Computed values

Compound, Space group, Case, Functional, Remark, Result
the L12 Al3Sc(111) / 11.5 C atoms per nm² / L12 Al3Sc(111) junction, -, "listed from the bottom up, close-packed rows parallel, the two leads aligned", PBEsol + Landauer transport, the same calculation in r2SCAN missed its lab check on sharp joins of pure metals; an idealized interface, "AR 2.84 fΩ m²; R̄ 60.6 %; area-normalised Landauer conductance, G/A 0.2132 ×10¹⁵ S/m²"
gaseous Ti(NH3), -, name: amminetitanium, B2GP-PLYP-D3(BJ)//ωB97X-D3(BJ), "the singlet is spin-contaminated, so the true gap is probably about twice this", electronic energy difference (singlet minus triplet) 0.53 eV
the reaction (CH3)2NNH2* → N(CH3)2* + NH2* on Hf/N-terminated HfN(100), -, -, harmonic transition-state theory on rev-vdW-DF2, this method missed its lab check on barriers; the program warned about an electronic state, "200 °C forward rate constant, log10(k/s⁻¹) 11.4; 300 °C forward rate constant, log10(k/s⁻¹) 11.8; 400 °C forward rate constant, log10(k/s⁻¹) 12.1; log10(k_rev/s⁻¹) at 300 °C, per site at unit coverages -12.9; log10 of the reactive sticking probability at 300 °C 0.0"
Ca1 P2 Pd2, "I4/mmm, tetragonal", "averaged over orientations, single crystal with fully diffuse surfaces", r²SCAN + a Boltzmann size-effect model, not checked against measurements; its bulk resistivity comes from a calculation that missed its lab check, resistivity of a 5 nm wide square wire at 295 K 54.4 μΩ-cm; resistivity of a 10 nm wide square wire at 295 K 39.4 μΩ-cm; resistivity of a 20 nm wide square wire at 295 K 31.7 μΩ-cm; resistivity of a 50 nm wide square wire at 295 K 27.2 μΩ-cm
isolated neutral Au–Pb diatomic system, -, lowest electronic state found, scalar-relativistic r²SCAN, -, energy of the highest occupied orbital at an internuclear distance of 1.6 Å -4.44 eV; energy of the highest occupied orbital at an internuclear distance of 1.8 Å -4.15 eV; energy of the highest occupied orbital at an internuclear distance of 2 Å -4.04 eV; energy of the highest occupied orbital at an internuclear distance of 2.2 Å -4.04 eV; energy of the highest occupied orbital at an internuclear distance of 2.4 Å -4.10 eV
"layered hexagonal GaN alloyed with Zn and Ta (33.3% and 16.7% of the cation sublattice, respectively), flat layers imposed", -, "stress-free, one quasi-random Ga24Zn16Ta8N48 cell", r²SCAN+rVV10, -, volume per cation 23.13 Å3; c/a 1.382
wurtzite GaN with Sc on 8.33% of the cation sites, -, "(0001) film at +1% biaxial strain, one quasi-random Ga44Sc4N48 cell, single domain", DFT-PBEsol, not checked against measurements, "e33 1.12 C/m2; e31 -0.37 C/m2; e15 -0.23 C/m2; piezoelectric stress constant e31,f of a clamped thin film -0.72 C/m2"
the reaction CH3CH* → CH3* + CH* on W(110), -, -, harmonic transition-state theory on r²SCAN+rVV10//rev-vdW-DF2, the same calculation in rev-vdW-DF2 missed its lab check on barriers, "200 °C forward rate constant, log10(k/s⁻¹) 4.0; 300 °C forward rate constant, log10(k/s⁻¹) 5.7; 400 °C forward rate constant, log10(k/s⁻¹) 6.9; log10(k_rev/s⁻¹) at 300 °C, per site at unit coverages -6.0"